First-principles data

r2SCAN+U+rVV10 predicts that NiO2 (R-3m, no. 166) (evaluated at temperature T = 300 K) has a median heat-carrier speed in the most thermally conductive direction of 4.6 km/s and a median heat-carrier lifetime in the most thermally conductive direction of 28 ps.